Calculated properties

r²SCAN predicts that substitutional Ni at the Al site of the Σ5 (310)[001] symmetric tilt grain boundary in CsCl-type RhAl (Al substitutional site, 1.3 Å off the boundary plane, 1 solute/0.84 nm²) (remark: not checked against measurements) has an energy of the segregated solute minus that of the solute on a substitutional site in bulk RhAl of -0.35 eV.